DFT results

Crystal & Symmetry & System & Functional & Strain component in the direction normal to (0001) [%] \\
\hline
Hf2N5Ti3 & R-3m, no. 166 & ε_biax = +2% in the (0001) plane & PBE & -1.500 \\
Ge2BiSbTe5 & R3m & -1% biaxial strain in the (0001) plane & rev-vdW-DF2 & 0.829 \\
NaBiS2 & R-3m & -0.8% biaxial strain in the (0001) plane & PBEsol & 0.696 \\
GeSi3 & P3m1, no. 156 & ε_biax = -1.5% in the (0001) plane & PBE & 0.487 \\